* bare Ru(0001), full inhibitor layer of methanethiol (bound by MeSH → CH3S* + ½ H2), 1.57 nm² cell, 6.3 molecules per nm²: r2SCAN+rVV10 diameter of the largest gap after removing the most weakly bound molecule 2.1 Å, fraction of surface area covered by the molecules' vdW spheres 0.89, largest opening diameter 1.0 Å, mean molecular height above the surface, measured to the topmost atom 4.0 Å
* non-crystalline HfO2 with 6.7 surface OH groups per square nanometer, full inhibitor layer of trichloro(propyl)silane (bound by Si(nPr)Cl3 + H* → SiC3H7Cl2* + HCl), surface cell area 1.19 nm², 2.5 molecules nm⁻²: r2SCAN+rVV10 (remark: one patch of a glass that a learned potential made) diameter of the largest gap after removing the most weakly bound molecule 5.2 Å, fraction of surface area covered by the molecules' vdW spheres 0.82, largest opening diameter 2.7 Å, mean molecular height above the surface, measured to the topmost atom 4.2 Å